| crystal | symmetry | system | measured | theory | remark | result |
|---|---|---|---|---|---|---|
| P$_4$PdSn$_3$ | No. 7 | - | - | DFT (r2SCAN) | - | ρ 5.004 g/cm^3; average nearest-neighbor distance 2.438 angstrom; a-axis lattice constant 7.081 angstrom; b-axis length 8.223 angstrom; cell parameter along the c axis 7.110 angstrom; lattice parameter β (conventional cell) 109.9 degrees |
| C$_2$H$_8$FN$_4$O$_4$P | No. 9 | uniaxially strained by -1.5% along [001] | - | HSE06+D3 | - | computed E$_g$^dir 6.705 eV; energy relative to the unstrained structure 0.169 meV/atom; stress along the uniaxial loading direction (positive for tension) -0.370 GPa |
| WAs$_2$ (tungsten diarsenide) | No. 12 | - | - | LAK | doubtful: it includes the strain energy of another functional's geometry | enthalpy of formation 0.06 eV/atom |
| Ge$_2$HfN$_8$Si$_3$ | No. 9 | - | - | DD-r2SCANH | - | computed E$_g$^dir 5.290 eV |
| Cl$_6$In$_2$PbZn | No. 148 | cell parameters taken from In$_2$PbMnCl$_6$ | - | DFT-PBEsol | - | harmonic average of the effective mass of holes over crystal directions 1.615 m_0 |
| TiPtTe4 | P-3m1 | - | - | rev-vdW-DF2 | - | density of states within about 0.4 eV of the Fermi energy 0.581 states/eV per atom |
| triclinic Li₂HgGeS₃Se | P1 | ordered, space group P1, 67% unlike pairs | - | r2SCAN-L | - | computed E$_g$ 2.16 eV |
| tetragonal dichromium boride | - | - | a = 5.18, c = 4.31 Å (Fe2B type), density 6.53 g/cm³ (tetragonal) | DFT (r2SCAN) | - | a-axis lattice constant 5.106 angstrom; cell parameter along the c axis 4.237 angstrom; ρ 6.902 g/cm^3; average nearest-neighbor distance 2.160 angstrom; smallest first-neighbour distance of boron 2.119 angstrom; first-shell B bond distance (max.) 2.180 angstrom |